Calculated properties

- CCN_ads → C2_ads + N_ads on silicon-terminated tetragonal WSi₂(112): rev-vdW-DF2 (remark: this method missed its lab check; a much lower path may exist) barrier height from the adsorbed reactant to the transition state 1.67 eV
- TaF₅* → TaF₄* + F* on the Al-terminated Al₃Ta(110) surface: rev-vdW-DF2 (remark: this method missed its lab check) barrier height from the adsorbed reactant to the transition state 0.11 eV, TS energy vs. gas-phase reactant -2.10 eV
- reaction Ni(CH2CHCH2)(Cp)* → Ni(CH2CHCH)(Cp)* + H* on Ni/Si-terminated NiSi(111): optB88-vdW//rev-vdW-DF2 (remark: the same calculation in rev-vdW-DF2 missed its lab check) barrier height from the adsorbed reactant to the transition state 1.41 eV, TS energy vs. gas-phase reactant -0.63 eV
- F-transfer step from adsorbed SiHF to the Ir(211) surface, SiHF* → SiH* + F*: RPBE//rev-vdW-DF2 barrier height from the adsorbed reactant to the transition state 1.21 eV
- reaction CH3N* → CH2N* + H* on Si-terminated ZrSi2(021) (axes c < a < b): optB88-vdW//rev-vdW-DF2 (remark: the same calculation in rev-vdW-DF2 missed its lab check) barrier height from the adsorbed reactant to the transition state 0.93 eV
- *CH₃CNCH₂ → *CH₂CNCH₂ + *H on the Al/Rh-terminated RhAl(110) facet: RPBE//rev-vdW-DF2 barrier height from the adsorbed reactant to the transition state 0.74 eV
- SiF₂CH₃* -> SiFCH₃* + F* on RhSi(011) with the MnP structure, Si-terminated, in the b < a < c setting: RPBE//rev-vdW-DF2 (remark: the saddle has no imaginary mode on a rigid slab) barrier height from the adsorbed reactant to the transition state 0.06 eV
- reaction Si2H6* → 2 SiH3* on Si-terminated hexagonal MoSi2(10-11): RPBE//rev-vdW-DF2 (remark: the saddle is mainly another motion than the bond's breaking; the reactant is unbound in this method, so this means little) barrier height from the adsorbed reactant to the transition state 1.11 eV
- formation of NH* and adsorbed atomic carbon from CNH* on silicon-terminated IrSi(011) in the b < a < c cell setting: RPBE//rev-vdW-DF2 barrier height from the adsorbed reactant to the transition state 2.34 eV
- *HCHO → *HCO + *H on the Al/Ir-terminated IrAl(110) facet: RPBE//rev-vdW-DF2 barrier height from the adsorbed reactant to the transition state 0.49 eV, TS energy vs. gas-phase reactant -0.09 eV
- H-transfer step from adsorbed CHNH₂ to the Ru(10-15) surface, CHNH₂* → CNH₂* + H*: rev-vdW-DF2 (remark: this method missed its lab check) barrier height from the adsorbed reactant to the transition state 0.24 eV
- elementary step C₂H₄_ad → 2 CH₂_ad on Si-terminated Mo₅Si₃(110): optB88-vdW//rev-vdW-DF2 (remark: the same calculation in rev-vdW-DF2 missed its lab check) barrier height from the adsorbed reactant to the transition state 1.45 eV, TS energy vs. gas-phase reactant 0.03 eV
- the reaction CHCHC* → CHC* + CH* on Ni-terminated δ-Ni2Si(100) (axes b < a < c): optB88-vdW//rev-vdW-DF2 (remark: the same calculation in rev-vdW-DF2 missed its lab check) barrier height from the adsorbed reactant to the transition state 1.92 eV
- H-transfer step from adsorbed CH₂CH₂CHC to the Rh(211) surface, CH₂CH₂CHC* → CHCH₂CHC* + H*: RPBE//rev-vdW-DF2 barrier height from the adsorbed reactant to the transition state 0.53 eV
- the reaction NiCl2* → NiCl* + Cl* on Si-terminated NiSi2(111): RPBE//rev-vdW-DF2 (remark: it probably has a faster way to split; the top lies below the separated reactants or products) barrier height from the adsorbed reactant to the transition state -0.04 eV, TS energy vs. gas-phase reactant -2.18 eV
- surface reaction MoBr(ads) → Mo(ads) + Br(ads) on Si-terminated Mo₃Si(110): RPBE//rev-vdW-DF2 barrier height from the adsorbed reactant to the transition state 1.03 eV